Compound, Symmetry, System, Method, Remark, Average carrier speed at the Fermi level [×10⁵ m/s]
TaS₃, "C2/m, monoclinic", "r2SCAN structure, axes b < c < a", r²SCAN + spin-orbit coupling, "without dispersion, so weakly bound layers or chains may lie too far apart", 5.58